Q: What does r2SCAN+U give for Mg2V(PO4)(P2O7) in P21/c?
A: The magnetic moment is 0.1 μB/atom.

Task: estimate the r2SCAN+rVV10 result for C16H11F3O in P-1, no. 2.
Answer: mean Bader charge (C) 0.15 e, mean Bader charge (H) 0.08 e, mean Bader charge (O) -1.19 e and mean Bader charge (F) -0.68 e